Calculated properties

## CaScTaIr2 (I-4m2)
DFT (r2SCAN) results
ρab (phonon-limited, 300 K): 63.44 micro-ohm cm
phonon resistivity ρph parallel to c at room temperature: 46.37 micro-ohm cm
electron-phonon interaction constant lambda: 0.392
300 K electron mean free path: 4.720 nm

## Fr2MnCdBrCl5 (Cm)
DFT (PBEsol) results
longitudinal acoustic velocity (polycrystalline average): 2.111 km/s
transverse elastic wave velocity in the polycrystal: 1.036 km/s
θD from elastic constants: 111.3 K

## Mg3Zn4Se7 (R3m)
DFT (PBEsol) results
θD from elastic constants: 251.3 K

## WMnCrAl (F-43m)
hybrid DFT (HSE06) results
electronic density of states near the Fermi level (within about 0.2 eV): 0.473 states/eV per atom
spin polarisation of the electronic states near the Fermi level: 18.64 %
largest single-site spin moment (m_max): 3.881 μ_B

## ceria (CeO2), biaxially strained by +2% in the (001) plane, cell otherwise fixed
DFT (r2SCAN) results
⟨dNN⟩: 2.385 angstrom
shortest O nearest-neighbour distance: 2.385 angstrom
longest O–X distance (X = first-shell neighbor): 2.385 angstrom

## YInSc2Al2N6 (Cm), +4.5% shear strain between [001] and [010]
PET-OMAD-S (machine-learned potential) results
strain energy: 10.39 meV/atom
shear stress τ: 6.752 GPa

## CsLiS (P-6m2)
DFT (PBEsol) results
enthalpy of formation: -1.16 eV atom⁻¹

## TiNbSi (P4/nmm)
DFT (r2SCAN) results
density: 5.668 g/cm³
⟨dNN⟩: 2.597 angstrom
a-axis lattice constant: 3.720 angstrom
unit-cell parameter c: 7.149 angstrom
⟨dNN⟩ (Nb site, 8-fold coordination): 2.673 angstrom